{"compound": "SnHg2SiP4(101) slab", "space_group": "No. 82", "method": "r2SCAN+rVV10", "remark": "may be polar", "surface energy [J/m2]": 0.78}
{"compound": "In4CuPt", "space_group": "No. 123", "method": "r2SCAN meta-GGA", "magnetic moment [μB/atom]": 0.00}
{"compound": "Sn2Ti3O10", "space_group": "No. 136", "method": "G0W0@r2SCAN", "computed excess of the least direct gap over the band gap by G0W0, before the exciton [eV]": 0.00}
{"compound": "NdBrF2", "space_group": "P21/m", "method": "DD-r2SCANH", "remark": "4f levels left out", "computed band gap [eV]": 7.10}
{"compound": "Ta3LaSr2O11", "space_group": "No. 71", "method": "HSE06 hybrid DFT", "computed band gap [eV]": 4.56}
{"compound": "Hg2Mg7(11-20) slab", "space_group": "No. 164", "method": "r2SCAN meta-GGA", "remark": "on (11−20), O nearest to Mg, H to Hg", "barrier to splitting adsorbed H2O in r2SCAN [eV]": 0.35, "transition-state energy for splitting H2O in r2SCAN [eV]": -0.301}
{"compound": "PbSc3O", "space_group": "No. 221", "method": "r2SCAN+rVV10", "density [g/cm³]": 6.76, "energy above competing phases [meV/atom]": 99, "cohesive energy [eV/atom]": 5.25, "states at Fermi level [per eV per atom]": 1.00}
{"compound": "ZnCu2Y2(112) slab", "space_group": "No. 71", "method": "r2SCAN+rVV10", "work function [eV]": 3.60}
{"compound": "WRu3Si2", "space_group": "P4/mmm", "system": "neutral W vacancy, W-rich", "method": "r2SCAN meta-GGA", "formation energy [eV]": 2.70}
{"compound": "AuNiHf", "space_group": "No. 107", "method": "r2SCAN meta-GGA", "density [g/cm³]": 14.88, "energy above competing phases [meV/atom]": 16, "cohesive energy [eV/atom]": 5.36, "states at Fermi level [per eV per atom]": 0.34}
{"compound": "Co13Fe2(510) slab", "space_group": "No. 12", "system": "slab: large", "method": "RPBE", "adsorption energy of O by RPBE [eV]": -0.127}
{"compound": "PdZr2(101) slab", "space_group": "No. 140", "method": "r2SCAN+rVV10", "surface energy [J/m2]": 2.05}
{"compound": "Zr3SnC", "space_group": "Pm-3m", "method": "r2SCAN+rVV10", "computed band gap [eV]": 0.00}
{"compound": "Al6Fe(100) slab", "space_group": "No. 63", "system": "spin-unpolarized", "method": "r2SCAN meta-GGA", "surface energy [J/m2]": 1.30}
{"compound": "Li5Sr2Pd5", "space_group": "Pmmm", "system": "interstitial F", "method": "r2SCAN meta-GGA", "binding energy of one added F atom [eV]": 5.89, "volume that one added F atom takes up [Å³]": 3.1, "change of the cell's net moment with one F atom added [μB]": 0.00}
{"compound": "MoNbN2", "space_group": "No. 59", "method": "r2SCAN meta-GGA", "volume [Å³/atom]": 10.3}
{"compound": "Ni2Co2GdB(110) slab", "space_group": "No. 65", "method": "r2SCAN meta-GGA", "surface energy [J/m2]": 2.01}
{"compound": "AlIn7P8", "space_group": "No. 216", "method": "HSE06 hybrid DFT", "computed band gap [eV]": 1.66}
{"compound": "TiMoN2", "space_group": "Pmmn", "system": "dilute Si solute", "method": "r2SCAN meta-GGA", "heat of solution of Si on N's site [eV]": 5.15, "heat of solution of Si on N's site at saturation [eV]": 6.82, "change of volume by one atom of Si on N's site [Å³]": 11.7}
{"compound": "In2CdGeN4(001) slab", "space_group": "No. 121", "method": "r2SCAN meta-GGA", "remark": "may be polar", "surface energy [J/m2]": 1.90}
{"compound": "TaZn2N3", "space_group": "No. 36", "method": "derived from HSE06+D3, and from the study of doping limits (r2SCAN, against HSE06's band edges)", "span between the two doping limits [eV]": 2.02}
{"compound": "NiC6ON2H4Cl2", "space_group": "No. 13", "method": "r2SCAN+rVV10", "magnetic moment [μB/atom]": 0.00}
{"compound": "hexagonal Laves phase Be2Fe(11-22) slab", "method": "r2SCAN meta-GGA", "work function [eV]": 4.76}
{"compound": "Ru5W", "space_group": "No. 189", "method": "r2SCAN meta-GGA", "volume [Å³/atom]": 13.9}
{"compound": "1T-hafnium ditelluride", "method": "r2SCAN+D4", "elongation of the equilibrium shape": 1, "flatness of the equilibrium shape": 4.13, "share of the equilibrium shape on its main form of face [%]": 62, "mean surface energy of the equilibrium shape [J/m²]": 0.27, "formation energy of a 5 nm particle [eV per atom]": -0.897, "sphericity of the equilibrium shape": 0.68}
{"compound": "Zn2MgP2(10-11) slab", "space_group": "No. 164", "method": "r2SCAN+rVV10", "surface energy [J/m2]": 0.72}
{"compound": "Nb2Sn2O7", "space_group": "No. 12", "method": "r2SCANh", "computed band gap [eV]": 2.53, "lab value": "Nb2Sn2O7 (pyrochlore, Fd-3m): band gap 2.4 eV"}
{"compound": "Ge5SeS4", "space_group": "P21/c", "method": "r2SCAN+rVV10", "volume [Å³/atom]": 21.6}
{"compound": "barium dititanate", "space_group": "No. 62", "method": "r2SCAN+U", "shear modulus [GPa]": 56, "Young's modulus [GPa]": 144}
{"compound": "Co4ThHo", "space_group": "No. 47", "method": "r2SCAN meta-GGA", "remark": "4f moments left out", "magnetic moment [μB/atom]": 0.00}
{"compound": "CuBa2O3", "space_group": "No. 71", "method": "r2SCAN+rVV10", "bulk modulus [GPa]": 96}
{"compound": "post-perovskite magnesium metagermanate", "method": "r2SCAN+rVV10", "formation energy [eV/atom]": -2.29, "lab value": "MgGeO3 (phase not stated): formation enthalpy -1208.3 kJ/mol (298 K)"}